DFT results

Crystal	Symmetry	System	Method	Remark	Result
isolated Hf atom adsorbed at the B-type ledge of Ir(111) (triangular microfacet geometry)	-	-	transition-state theory on r²SCAN+rVV10	this method missed its lab check on barriers; the program warned about an electronic state; the prefactor is assumed, and may be tenfold off	push-out rate per path for descending the step at 25 °C 11 s⁻¹; push-out rate per path for descending the step at 100 °C 2100 s⁻¹; push-out rate per path for descending the step at 250 °C 780000 s⁻¹; push-out rate per path for descending the step at 400 °C 2.1e+07 s⁻¹
Si–Si scission by NH$_2$O⁻(aq) at Si(OH)$_2$-Si in a Si(100) cluster model (edge site, H-terminated Si10 cage)	-	explicit solvation by 3 further H2O, 1 mol dm⁻³ etchant, by an associative mechanism	LC-ωPBE-D3(BJ)/SMD//B3LYP-D4	this method missed its lab check	ΔG(separated reactants → reactant complex) at 25 °C -28.1 kJ/mol; ΔG$_{TS1}$ relative to the sum of the isolated reactants (Si–O bond making, T = 25 °C) 20.6 kJ/mol; Gibbs free energy at 25 °C of adduct intermediate Int1 referenced to the infinitely separated reactants 0.6 kJ/mol; ΔG of the second intermediate vs. separated reactants (bond broken, new group bound to the center, 25 °C) -16.4 kJ/mol; free energy of the H-transfer transition state TS3 relative to the isolated reactants at 25 °C 6.9 kJ/mol; ΔG of the product complex vs. separated reactants (25 °C) -84.6 kJ/mol
interstitial H in amorphous Sn-Zn-O with an Sn/Zn atomic ratio of 1/1	-	-	r2SCAN meta-GGA	a learned potential made the glass; the activation energy is too high, to judge by measurements on In-Ga-Zn oxides	standard deviation over samples of the barrier to long-range migration out of the deepest site, charge state +1 0.11 eV
wurtzite zinc monoxide	-	P substitutional on O, total magnetization (μB): 1 for q = +6, 0 for q = +5	HISS	it has rearranged away from the named sites; the same atoms are lower as another defect; an unsure charge correction; such values missed their lab check	Franck–Condon relaxation energy in charge state +6 after a vertical transition from charge state +5 1.28 eV; dimensionless Huang–Rhys coupling constant S for the defect relaxing in charge state +6 from its charge +5 geometry 80; effective phonon frequency ħΩ for charge state +6 in the +6/+5 configuration coordinate diagram 14 meV; Franck–Condon relaxation energy in charge state +5 after a vertical transition from charge state +6 1.10 eV; dimensionless Huang–Rhys coupling constant S for the defect relaxing in charge state +5 from its charge +6 geometry 72; effective phonon frequency ħΩ for charge state +5 in the +6/+5 configuration coordinate diagram 13 meV
β-gallium sesquioxide	C2/m	Al substitutional on Ga next to a Ca substitutional on Ga, charge +1, spin 1, on the Ga site with 6 O at a mean 2.00 Å and the Ga site with 6 O at a mean 2.00 Å, about C1 symmetry, nucleus: Ga with 6 O at 1.93 to 2.07 Å, 2.07 Å from the atom with the most spin	DD-PBE0 on HSE06 geometries	-	⁶⁹Ga quadrupole coupling constant 16.0 MHz; Voronoi atomic spin population ρ -0.005 electrons
Y at the Σ13 (510)[001] STGB in bcc Mo	-	one solute per 0.76 nm² of boundary area	GGA-PBEsol	the same calculation in r2SCAN missed its lab check	segregation energy at the most stable site, relative to a substitutional site in bulk Mo (negative = favorable segregation) -2.11 eV
zinc-blende Si$_{0.5}$Ge$_{0.5}$	-	interstitial Mn atom, ordered alloy phase, defect charge +1, spin quantum number 2, local symmetry close to C_3v	HSE06 hybrid DFT	-	total germanium spin population 0.06 electrons; total manganese spin population 3.81 electrons; total silicon spin population 0.14 electrons
silicon carbodiimide nitride	Aea2	Ga substitutional on C	r²SCAN with HSE06 band edges + a polaron self-interaction correction	this method missed its lab check on levels	0–0 transition energy for electron capture starting from charge state 0 3.62 eV; relaxation energy E$_{rel}$ (electron capture, initial charge 0) 0.76 eV; mean phonon energy of the q → q − 1 electron-capture transition with q = 0 80 meV; lower bound on the Huang–Rhys factor S for electron capture in charge state 0 9.5; classical ΔE$_b$ for nonradiative electron capture at charge 0 2.71 eV; spectral width of the emission at T = 300 K (e⁻ capture, initial q = 0) 0.61 eV
amorphous Ga-Zn oxide (Ga:Zn = 1:2)	-	Ga atom (neighbours O at 1.86, 1.88 and 1.95 Å; nearest metal Zn at 2.93 Å; 1.71 Å from the defect) with the most spin in its sphere at an O vacancy with one H 2.1 Å away (charge 0; as H on metal; the missing O was bonded to 1 Ga and 3 Zn; the metals nearest to the vacant site are Ga at 1.7 Å, Zn at 2.1 Å, Zn at 2.4 Å, Zn at 2.4 Å and Zn at 3.3 Å)	r2SCAN meta-GGA	not checked against measurements; a learned potential made the glass; it may ionize in a larger cell; this method's Ga and In couplings were 30 to 70% too small in two measured radicals; the isotropic part lacks core polarization; this form is never the stable one in HSE06	⁶⁹Ga isotropic HFC constant 2796 MHz; principal value of A(⁶⁹Ga) with the smallest magnitude 2735 MHz; principal value of A(⁶⁹Ga) with the second-largest magnitude 2737 MHz; ⁶⁹Ga hyperfine tensor eigenvalue of greatest magnitude 2916 MHz
titanium disilicide	Fddd	freestanding (001) thin film (t = 2.98 nm), a < b < c setting, 14 atomic planes, ordered F adatoms on the top face, coverage 5.1 nm⁻²	RPBE on rescaled r²SCAN geometries	-	density of states at the Fermi energy per conductor atom 0.420 states/(eV atom)
ZrSiO4	I41/amd	La on Zr's site next to Y on Zr's site, in its lowest form at each charge	HSEsol	the supercell may bias an open shell's anisotropy; not checked against measurements	minimum principal component of the elastic dipole tensor for q = 0 (positive = expansive) 33.5 eV; P$_2$ (q = 0), elastic dipole tensor eigenvalue with P$_1$ ≤ P$_2$ ≤ P$_3$ (positive for expansion) 35.1 eV; P$_1$ in the 0 charge state (elastic dipole principal values ordered P$_1$ ≥ P$_2$ ≥ P$_3$, positive for dilatation of the crystal) 46.0 eV
clean Au(100) surface after uptake of 5.9 Cl atoms/nm²	-	removal of one surface atom as AuCl3(g), 1.34 nm² supercell	RPBE//r²SCAN+rVV10	not checked against measurements; an upper bound	E$_{rem}$, lowest value among the sites found, any ligands sourced from the surface 2.08 eV